{"compound": "α-GaN", "system": "substitutional manganese on the gallium site, charge 0, spin 2, about C3v symmetry, nucleus: Mn with 4 N at 1.91 to 2.01 Å, part of the defect and with the most spin", "method": "PBEsol on HSE06 geometries", "remark": "not checked against measurements", "quadrupole coupling eQVzz/h of ⁵⁵Mn [MHz]": 93.9}
{"compound": "F-covered monoclinic HfO2(-111), 18.3 F atoms/nm²", "system": "reaction Hf(acac)3* + F* + Sn(acac)2(g) → Hf(acac)4* + SnF(acac)(g) at a top Hf atom (originally bonded to already come out onto the surface, 6.3 Å from its site, and has 6 F), reconstructed surface, 1.31 nm² cell", "method": "rev-vdW-DF2//r2SCAN+rVV10", "remark": "not checked against measurements; a state may be metastable; crowded by its periodic images; the surface has many rebuilt forms, and lower ones may exist; the surface is metastable, as it has a lower form", "reaction energy of the ligand's uptake [eV]": 0.53}
{"compound": "zinc blende AlP", "space_group": "#216", "system": "interstitial sodium atom", "method": "HSE06 + a hydrogenic model with r2SCAN's band mass", "remark": "a lower state may be missing; this method missed its lab check", "transition level above valence band (+1/0) [eV]": 2.23, "transition level below conduction band (+1/0) [eV]": 0.05}
{"compound": "fcc Ir(111) / δ-Ni2Si(010) junction", "system": "bottom-to-top order, 11:2 surface-cell match, maximum strain 2%, 1° twist between close-packed rows of successive crystals", "method": "LAK + Landauer transport", "remark": "the same calculation in r2SCAN missed its lab check on sharp joins of pure metals; an idealized interface; may not be converged", "specific resistance [fΩ m²]": 1.21, "mean electron reflection probability (incident from the lower Ir) [%]": 76.3, "mean electron reflection probability (incident from the upper Ni2Si) [%]": 31.3, "Landauer conductance per area [×10¹⁵ S/m²]": 0.4442}